We ran rev-vdW-DF2 on the reaction ScI* → Sc* + I* on Sc/Si-terminated ScSi(010) (axes c < a < b) and found that its transition-state Sc–I bond length for the bond being broken is 5.54 Å, its ν_imag of the transition state (magnitude, slab frozen) is 12 cm^-1, its transition-state net Bader charge of the adsorbate is -0.41 e and its ΔE_ZPE‡ for the forward reaction is -0.01 eV.